{"formula": "reaction 48/13 Al3Ta(s) + Ta((CH3)3CN)(N(CH3)2)3(g) → 23/13 Al4C3(s) + 4 AlN(s) + 61/13 TaC(s) + 27/2 H2(g)", "xc": "rev-vdW-DF2", "remark": "this method missed its lab check, putting depositions too far uphill", "electronic reaction energy [eV]": -10.73, "reaction free energy with each gas at 1 bar (200 °C) [eV]": -20.19, "reaction free energy with each gas at 1 bar (300 °C) [eV]": -21.51, "reaction free energy with each gas at 1 bar (400 °C) [eV]": -22.87}
{"formula": "reaction Ru(Me-amd)2(CO)2(g) + 2 H2(g) → Ru(s) + 2 CH3CHNCH3(g) + C2H2(g) + 2 CO(g) + 2 NH3(g)", "case": "Me-amd: N,N'-dimethylacetamidinate", "xc": "r2SCAN+rVV10//rev-vdW-DF2", "remark": "this method missed its lab check, putting depositions too far uphill", "electronic reaction energy [eV]": 3.94, "reaction free energy with each gas at 1 bar (200 °C) [eV]": 0.85, "reaction free energy with each gas at 1 bar (300 °C) [eV]": 0.21, "reaction free energy with each gas at 1 bar (400 °C) [eV]": -0.41}